First-principles data

Calculations on the (110) surface of RuCoGaGe (F-43m) (10.4 Å film) with DFT-r2SCAN yield an E_surf of 1.2 J/m². With DFT-PBEsol, we obtain for CaAgGa4(1 1 0) surface (C2/m) (d_slab = 10.2 Å) an E_surf of 0.8 J/m². Calculations on CoAgCu(0 0 1) surface (C2/m) (d_slab = 13.5 Å) with EAM (force field) yield an E_surf of 1.1 J/m². With DFT-PBEsol, we obtain for the (100) surface of V2O3 (C2/m) (14.9 Å film) an E_surf of 1.1 J/m². Calculations on Ta2VRu5(1 0 0) surface (Pbam) (d_slab = 10.7 Å) with DFT-PBEsol yield an E_surf of 3.2 J/m². With MS-B86bl, we obtain for the (0001) surface of Pd3AuBi6Sb2 (R-3) (11.9 Å film) (remark: doubtful: it includes the strain energy of another functional's geometry) an E_surf of 0.7 J/m². Calculations on Ag2SiTe3(0 1 0) surface (Cc) (d_slab = 13.3 Å) with MS0 (remark: doubtful: it includes the strain energy of another functional's geometry) yield an E_surf of 0.3 J/m². With DFT-r2SCAN, we obtain for Nb5Mo4Al(1 1 0) surface (P4/mmm) (d_slab = 4.6 Å) an E_surf of 2.5 J/m². Calculations on TiMnO4(1 0 0) surface (I-4m2) (d_slab = 5.6 Å) with SevenNet-l3i5 (machine-learned potential) yield an E_surf of 0.7 J/m². Calculations on the (11-20) surface of ScPd2AgGa2 (P-3m1) (8.8 Å film) with DFT-HSE06 (remark: doubtful: it includes the strain energy of another functional's geometry) yield an E_surf of 1.3 J/m². With DFT-PBEsol, we obtain for ScIrCoGa(1 1 0) surface (F-43m) (d_slab = 10.7 Å) an E_surf of 1.9 J/m². Calculations on the (100) surface of CaRuIrSi2 (I-4m2) (6.2 Å film) with DFT-PBEsol yield an E_surf of 2.1 J/m². With PET-OMat-S (machine-learned potential), we obtain for SrCoRuGe2(1 0 0) surface (I-4m2) (d_slab = 8.2 Å) an E_surf of 1.3 J/m². With DFT-r2SCAN, we obtain for the (100) surface of stannite Cu2CdGeSe4 (I-42m) (8.6 Å film) an E_surf of 0.7 J/m². Calculations on SrAg2Te2(0 1 0) surface (C2/c) (d_slab = 8.8 Å) with DFT-HSE06 yield an E_surf of 0.5 J/m². Calculations on BaVSn2F8(1 1 0) surface (P-1) (d_slab = 10.4 Å) with SevenNet-l3i5 (machine-learned potential) yield an E_surf of 0.2 J/m².